Compound, Space group, System, Functional, Remark, Result
H2 adsorbate on the RhAl(110) slab with mixed Al–Rh termination and a pre-existing I adlayer of 4.9 atoms/nm², -, slab cell with a surface area of 1.01 nm², rev-vdW-DF2, -, shortest H–Rh bond length between adsorbate and surface 1.72 Å; d(H–H) in the adsorbate 0.91 Å
α-cristobalite SiO2(101) with 4.9 single silanols per nm², -, "band of the Si-O stretch of OH bonded to Si (one mode per cell) at the reacting site after the step Hf-O-H* + Hf(NMe2)4 → Hf-O-Hf(NMe2)3* + HNMe2 (earlier: HfCl4 binds at O-H and loses Cl as HCl, then H2O replaces the grafted group's Cl with OH, releasing HCl (three times)), 1.6 nm² cell", rev-vdW-DF2, not checked against measurements; the product may have lower forms, absolute IR intensity A per cell (E-field perpendicular to the surface) 20 km/mol
magnesium monoxide, -, "Mn_Mg center, N↑ − N↓ equivalent to 4 μB at q = +1 and 5 μB at q = 0", HSE06 + one-dimensional multiphonon theory, "from an extrapolated curve; other routes probably dominate; such values missed their lab check badly, and real capture can be far faster", "direct multiphonon hole capture cross-section at 300 K, charge state 0 3.9e-21 cm²; direct multiphonon hole capture cross-section at 150 K, charge state 0 3.9e-21 cm²; direct multiphonon hole capture cross-section at 450 K, charge state 0 5.5e-21 cm²; C_p (300 K, direct multiphonon capture, defect charge q = 0 before capture) 3.1e-14 cm³/s; thermal activation energy of σ_p near 300 K, hole capture by the defect in charge state 0 0.01 eV"
Zn2SnO4, P4122, Al on Sn's site, G0W0@r2SCAN + r2SCAN relaxation energies, may be too deep; the host's gap may be too narrow; the carriers probably lie mostly on the host's atoms; not converged with the cell's size; not checked against measurements, (0/-1) level relative to the valence band maximum 0.88 eV
one F atom on free-standing graphene with a divacancy whose 4 rim atoms each carry one H, -, where it lands, r2SCAN+rVV10, -, out-of-plane distance from the sheet's midplane 1.92 Å; Bader charge on F -0.62 e; PAW-sphere magnetic moment of F 0.03 Bohr magnetons; shortest guest–sheet F–C distance 1.46 Å; maximum displacement magnitude u_max among sheet atoms 0.43 Å; net spin magnetic moment μ_s 1 Bohr magnetons
m-zirconium(IV) oxide, -, "C_O–Sr_Zr complex, charge -1, spin 1/2, on the O site with 3 Zr at a mean 2.09 Å, about C1 symmetry, nucleus: O with 1 C at 1.44 Å and 3 Zr at 2.22 to 2.25 Å, 1.44 Å from the atom with the most spin", HSE, -, ¹⁷O A_iso -9.64 MHz; uniaxial hyperfine constant b of the oxygen-17 nucleus (A∥ = a + 2b) -12.1 MHz; C_Q(¹⁷O) -6.83 MHz; EFG asymmetry parameter η 0.40; spin density integrated over the atom's Voronoi cell 0.074 electrons; l = 0 projected spin population in the atom's PAW sphere 0.001 electrons
aluminium arsenide, -, "Cu_Al center, lowest-energy configuration for each charge state", DD-r2SCAN, not checked against measurements, "minimum principal component of the elastic dipole tensor, charge state -1, Fermi level at the valence band maximum (positive for expansion) -4.7 eV; intermediate principal component of the defect elastic dipole in charge state -1, Fermi energy at the valence-band maximum, positive for a defect that expands the host 0.1 eV; largest elastic dipole eigenvalue at charge -1, Fermi energy at the valence-band maximum (positive if the lattice expands) 0.1 eV"
Si dangling bond (backed by three Si) with added O near the interface of SiO2 on Si0.75Ge0.25(001) strained to Si, -, "in the Si0.75Ge0.25, 0.8 Å away from interface 2", r²SCAN, "one site in one model; the site was built around H, so may be tight; a lower structure may be missing; the passivant also bonds to other atoms; not checked against measurements", "binding energy with respect to atomic O (positive = exothermic binding), q = -1 → -1 6.27 eV; energy cost of removing the bound O as a free atom with the Fermi energy at the valence band edge E_v of Si0.75Ge0.25 5.83 eV; energy released on binding a free O atom with the Fermi level in the middle of the Si0.75Ge0.25 band gap 6.12 eV; binding energy with respect to free atomic oxygen for a Fermi level at the Si0.75Ge0.25 conduction-band edge (positive means favourable) 6.27 eV"
gallium monoarsenide, #216, "Ge_As substitutional defect at a 90° Shockley partial with Ga core, Burgers vector 1/6⟨112⟩, line along ⟨110⟩, glide plane (111), core structure: glide set, with the double-period reconstruction, one defect per 16.0 Å of line", HSE06 on r2SCAN geometries, "the same calculation in r2SCAN missed its lab check in Si; includes the potential of a charged line, which depends on the cell", "defect–dislocation interaction energy at E_F = E_g/2 above the VBM, attraction counted as positive, charge +1 at the core and -1 in bulk 0.27 eV; defect–dislocation binding energy for q = -1, positive for attraction 0.10 eV"
aluminium nitride, -, "B_Al–C_N complex, charge 0, spin 1/2, about C1 symmetry, nucleus: N with 4 Al at 1.87 to 1.90 Å, 3.04 Å from the atom with the most spin", HSE, -, a_iso(¹⁴N) 6.65 MHz; ¹⁴N anisotropic hyperfine constant b (A∥ = a + 2b) 2.79 MHz; ¹⁴N nuclear quadrupole coupling constant 0.36 MHz; EFG asymmetry parameter η 0.30; spin density integrated over the atom's Voronoi cell 0.050 electrons; l = 0 projected spin population in the atom's PAW sphere 0.003 electrons
ZrSiO4, I41/amd, interstitial Co, r²SCAN, a lower state may be missing, unpaired electron count at charge +3 0.0; unpaired electron count at charge +1 2; unpaired electron count at charge 0 1; unpaired electron count at charge -1 0.0; unpaired electron count at charge -3 0.0; Co local moment for q = +1 (PAW sphere) 1.90 Bohr magnetons
"Al(CH3)2* on acac-precovered NiAl(110) (mixed Al–Ni termination, 2.4 acac ligands/nm²)", -, "1.64 nm² cell, acac: acetylacetonate", r2SCAN+rVV10//rev-vdW-DF2, the same calculation in rev-vdW-DF2 missed its lab check on clean surfaces; the clean surface's cell may differ in width, ΔE_ads relative to the clean surface (positive = weaker adsorption) -0.16 eV
β-Si3N4(0001) surface terminated with 6.0 F and 6.0 NH per nm², -, "etch step (*N)2(*NH)SiF + Cl(g) → (*N)2SiClF + *NH• (Cl• breaking the Si-N back bond (to *NH), from the Si side), 1.50 nm² slab cell", HSE06-D3(BJ)//r2SCAN+rVV10 with a ωB97M-V cluster correction, not checked against measurements; other bonds change too; without the halogen atom's spin-orbit coupling, ΔE_rxn (separated reactants → product) 3.85 eV
"tin-doped tetragonal-phase Hf0.5Zr0.5O2 (P42/nmc), doping level 6.25% of cation sites", -, "epitaxially strained to the (111) plane of the polar phase at +2% biaxial strain, in its own lowest-energy orientation, single Hf15Zr15Sn2O64 SQS", r2SCAN+rVV10, "the tetragonal cell is distorted, and is tetragonal only on average", average Bader charge per Sn atom 2.60 e; average Bader charge per Hf atom 2.73 e; average Bader charge per Zr atom 2.70 e; average Bader charge per O atom -1.35 e
the aqueous cleavage of the Si-Ge bond of Si(GeH3)(OH)F-GeH3 (a cluster model of SiGe) by HF2⁻, -, "3 further explicit waters, etchant at 1 mol/L, associative path", r2SCAN-D4/SMD//B3LYP-D4, this method missed its lab check; the vibrations don't confirm a saddle; ωB97M-V's barriers for Ge and SiGe are far above those from measured etch rates, "overall free-energy barrier ΔG‡ (25 °C, largest climb from the reactants or any earlier minimum) 33.2 kJ mol⁻¹; log10 of the Eyring rate constant per bond (s⁻¹) at 25 °C and 1 M etchant 7.0"
"initially bare tetragonal SrTiO3(001), TiO2-ended, after replacing 14.9 O per nm² by S", -, 1.21 nm² cell, r2SCAN+rVV10, "a rebuilt layer, which a real surface needn't reach", "energy of the highest occupied electronic state in the slab's upper half, with the vacuum level at zero -6.82 eV; lowest empty level of the top half of the slab, measured from vacuum -5.04 eV"
α-aluminum(III) oxide, #167, "Ca_Al–Cu_i complex, charge +2, spin 1, about C1 symmetry, nucleus: Al with 6 O at 1.80 to 1.99 Å and 1 Cu at 2.27 Å, 2.27 Å from the atom with the most spin", PBEsol on HSE06 geometries, -, ²⁷Al C_Q -1.35 MHz; spin density integrated over the atom's Voronoi cell -0.004 electrons
"perovskite CaTiO3:Ba,Zr (4 Ba_Ca + 4 Zr_Ti per 8 f.u.)", -, "one special quasirandom structure, stress-free, space group P1", HSE06 on r2SCAN+rVV10 geometries, not checked against measurements, computed band gap 4.1 eV
reaction of aqueous HF2⁻ with the B(NH2)2–NHB(NH2)2 cluster (BN model) breaking the B–N bond, -, "1 M etchant, 3 more waters treated explicitly, associative channel", LC-ωPBE-D3(BJ)/SMD//B3LYP-D4, this method missed its lab check; the change with temperature is unreliable, log10 of the Eyring rate constant per bond (s⁻¹) at 80 °C and 1 M etchant 1.9
tantalum disilicide, #180, K_Ta center, RPBE on r2SCAN geometries, not checked against measurements, "K impurity formation energy, referenced to bulk K and bulk Ta 6.83 eV"
bare β-Ga2O3(010), -, "surface O atom (bonded to 4 Ga; 1.6 Å below the adsorbate-free surface's top heavy atom) beside reacted AsH3 (split into AsH2 (on Ga) and H (on O)), coverage 0.73 per nm²", r2SCAN on r2SCAN+rVV10 geometries, "the surface is metastable, as it has a lower form; other products may be lower", ground-state Bader charge of O -1.30 e; Bader charge of O with the core hole (hole charge included) -0.81 e
"HfO2:Al (Pca2₁, 12.5% cation-site substitution, 3.12% of O sites vacant for charge balance)", -, "(111)-oriented film at -2% epitaxial strain, biaxial, one Hf28Al4O62 special quasirandom structure, uniform switching in which polar layers become spacers and vice versa", r2SCAN+rVV10, a more distorted form of the stress-free polar phase is lower, mean displacement of the anion sublattice relative to the cation sublattice 0.403 Å; effective charge per anion over the polarization reversal path -1.95 e
dinickel silicide, #62, "In diffusing by the vacancy mechanism, at a Ni lattice site with a paired Ni vacancy, cell axes ordered b < a < c", RPBE on r2SCAN geometries, not checked against measurements, solute–vacancy binding enthalpy at 0 K (positive when the pair is bound) 0.38 eV
polar orthorhombic (Pca21) ZrO2 with Sc on 12.5% of the cation sites and W on 6.25% of the cation sites, -, "zero stress, single Zr26Sc4W2O64 SQS, single domain, axis 1 ∥ long axis, axis 3 ∥ P (fluorite reference)", LDA, not checked against measurements, "piezoelectric strain coefficient d33 -3.5 pm/V; piezoelectric strain coefficient d31 -2.6 pm/V; piezoelectric strain coefficient d32 -3.0 pm/V; piezoelectric strain coefficient d15 -3.4 pm/V; piezoelectric strain coefficient d24 8.8 pm/V; effective d33,f of a film clamped by its substrate, along c -5.34 pm/V"
Si vacancy near the interface of a SiO2 layer on 4H-SiC(11-20), -, "site coordinated to 4 C in the 4H-SiC layer, at a distance of 6.8 Å from interface 1", HSE, one site in one model; the defect moves or rebonds away from this site; this method missed its lab check; includes rebonding, vertical (+1 → 0) level relative to the valence band maximum of 4H-SiC 2.71 eV; relaxation energy after the vertical transition from charge +1 to 0 0.59 eV; vertical (0 → +1) level relative to the valence band maximum of 4H-SiC 1.48 eV; relaxation energy after the vertical transition from charge 0 to +1 0.65 eV; ΔQ between the relaxed geometries of charge states +1 and 0 10.5 amu^½ Å
aqueous cleavage of the Si-O bond of Si(OH)2-O in the ring Si(OH)2O(SiH2O) (a cluster model of strained SiO2) by two HF, -, "explicit solvation by 3 extra waters, 1 molar etchant in preassociated form, associative channel", ωB97M-V/C-PCM//B3LYP-D4, this method missed its lab check, "Gibbs free energy of association of the separated reactants into the reactant complex at 25 °C 28.6 kJ mol⁻¹; relative Gibbs free energy of TS1 (Si-F bond forming and 4 H transfers, 25 °C, separated reactants set to zero) 41.1 kJ mol⁻¹; Gibbs energy of the addition intermediate at 25 °C measured from the isolated reactants -6.4 kJ mol⁻¹; G(product complex) − G(separated reactants) at 25 °C -95.9 kJ mol⁻¹"
atomic N adsorbed on Ru(0001) precovered with 4.9 C2H5 per nm², -, 1.02 nm² cell, RPBE//rev-vdW-DF2, the same calculation in rev-vdW-DF2 missed its lab check on clean surfaces; the layer has a lower arrangement that the search missed; the search may have missed a lower arrangement of the layer, energy of formation from NH3(g) and H2(g) 0.25 eV; ΔE_ads relative to the clean surface (positive = weaker adsorption) 0.19 eV
"silicon-doped tetragonal-phase Hf0.75Zr0.25O2 (P42/nmc), doping level 6.25% of cation sites", -, "fully relaxed Hf23Zr7Si2O64 supercell, one special quasi-random structure", r2SCAN+rVV10, "this method missed its lab check; the tetragonal cell is distorted, and is tetragonal only on average", ΔE relative to the polar Pca2_1 phase -20.4 meV per formula unit
amorphous indium gallium zinc oxide with an atomic ratio of In:Ga:Zn = 2:1:1, -, "O atom (bonded to 2 In and 2 Zn; 3.09 Å from the defect) at an O vacancy holding one H (charge -1; as H on metal; the missing O was bonded to 2 In and 1 Ga; nearest metals In at 2.0 Å, In at 2.1 Å, Ga at 2.1 Å, Zn at 2.7 Å and Zn at 3.2 Å)", HSE06 on r2SCAN geometries, "such values missed their lab check; a learned potential made the glass; it may ionize in a larger cell; metals trap two of the electrons, and in HSE06 such forms are almost never as stable as charge +1; the sign means little, as η is near 1", ¹⁷O quadrupole coupling constant (C_Q) -1.31 MHz
hexagonal La2O3, P-3m1, "Y on La's site next to interstitial H, charge 0, spin 1/2, about Cs symmetry, nucleus: O with 1 Y at 2.24 Å, 3 La at 2.38 to 2.46 Å and 1 H at 2.56 Å, 2.56 Å from the atom with the most spin", PBEsol on HSE06 geometries, this charge is never the stable one, ¹⁷O A_iso -5.81 MHz; uniaxial hyperfine constant b of the oxygen-17 nucleus (A∥ = a + 2b) -7.01 MHz; C_Q(¹⁷O) -0.47 MHz; spin density integrated over the atom's Voronoi cell 0.043 electrons
Si, Fd-3m, "Pb on Si's site at the 90° Shockley partial, Burgers vector 1/6⟨112⟩, line along ⟨110⟩, glide plane (111), core structure: glide set, with the single-period reconstruction, one defect per 15.4 Å of line", r²SCAN, -, "Pb nearest-neighbour distance at the dislocation core (q = 0) 2.60 Å; Löwdin Q(Pb), core site, charge state 0 0.08 e; distance of the lowest-energy site from the dislocation core centre, charge state 0 3.5 Å; excess Voronoi volume of its most stable site in the clean dislocation core, for charge state 0 6.3 %"
elementary step CH3NH* + * → CH3* + NH* on Pt(111), -, -, RPBE//rev-vdW-DF2, not checked against measurements, "reaction energy E_rxn, non-interacting separate adsorbates -0.16 eV"